Calculated properties

bare Ir(100) following sulfur adsorption, 6.8 × 10¹⁴ cm⁻² S added (periodic surface cell, 1.18 nm² in area) was studied in r2SCAN+rVV10, where its mean net atomic charge (Bader) before modification, surface Ir that gains 2 added S neighbors equals -0.06 e, its mean net atomic charge (Bader) after modification, surface Ir with 2 added S neighbors equals 0.13 e, its initial mean bond distance to back-bonded Ir neighbours, intact bonds, for surface Ir that takes up 2 added S equals 2.673 Å and its mean bond distance from surface Ir carrying 2 added S to its back-bonded Ir neighbours, intact bonds, after modification equals 2.710 Å. GaN(0001) carrying 0.75 F per outermost Ga atom, with 3.8 N/nm² each replaced by 3 F (periodic surface cell, 1.05 nm² in area) was studied in r2SCAN+rVV10 (remark: a rebuilt layer, which a real surface needn't reach; the polar slab has an unscreened field), where its mean net atomic charge (Bader) before modification, surface Ga that gains 1 added F neighbors equals 1.74 e, its mean net atomic charge (Bader) after modification, surface Ga with 1 added F neighbors equals 1.84 e, its ⟨d⟩ before modification (intact back bonds to F and N, surface Ga receiving 1 added F) equals 1.979 Å and its bond distance averaged over the intact back bonds from surface Ga carrying 1 added F to its F and N neighbors, after modification equals 1.948 Å. Ge(111) with a full top-site Cl termination (one Cl per top Ge atom) after adsorbing 4.8 Cl per nm² (periodic surface cell, 1.25 nm² in area) was studied in r2SCAN+rVV10 (remark: a rebuilt layer, which a real surface needn't reach), where its average Bader charge before modification on lifted surface Ge bonded to 1 added Cl equals 0.52 e and its Bader charge after modification (mean), lifted surface Ge bonded to 1 added Cl equals 1.01 e. Within r2SCAN+rVV10, amorphous Ta₂O₅ with OH (rearranged, 0.8 HCl adsorbed per nm²) (periodic surface cell, 1.27 nm² in area) (remark: one patch of a glass that a learned potential made; the starting surface has a lower form) is found to have a mean net atomic charge (Bader) before modification, surface Ta that gains 1 added Cl neighbors of 2.96 e, a mean net atomic charge (Bader) after modification, surface Ta with 1 added Cl neighbors of 2.99 e, a pre-modification average Ta–O back-bond distance (bonds that remain unbroken) at surface Ta sites that bind 1 added Cl of 1.958 Å and an average backbond length to O after the modification for surface Ta bound to 1 of the added Cl (intact backbonds only) of 2.009 Å.